Q: What does HSE06 fit to orders, Monte Carlo give for Mn6TeO12 (space group R-3, #148) (transition: Néel)?
A: The T_N (HSE06, fit to magnetic configurations) is 45 K.

Q: What does HSE06 fit to orders, Monte Carlo give for Fe4PbSr6O10Br4Cl2 (space group P-4m2, #115) (couplings: orders-hse06, transition: Néel, kelvin: 300) (remark: classical, and 631 K with the quantum factor)?
A: The T_N (HSE06, fit to magnetic configurations) is 451 K.